transition-state theory on r2SCAN+rVV10 predicts that the reaction O-H* + RuCp2 → O-Ru(C5H5)* + CpH (RuCp2 = bis(cyclopentadienyl)ruthenium) at a full inhibitor layer of acetic acid (bound by AcOH + OH* → C2H3O2* + H2O; 3.4 per nm²) on amorphous SiO2 surface bearing 4.1 OH groups per nm² (surface cell area 1.45 nm², p = 10 Pa) (remark: not checked against measurements; an unconfirmed saddle; one patch of a glass that a learned potential made; the separated products may be too high; the slab has a lower form; with estimated vibrations) has a log₁₀ of the net reaction rate per surface site (s⁻¹) at 150 °C, side reactions ignored of -31.5, a log₁₀ of the net reaction rate per surface site (s⁻¹) at 250 °C, side reactions ignored of -25.6 and a log₁₀ of the net reaction rate per surface site (s⁻¹) at 350 °C, side reactions ignored of -21.6.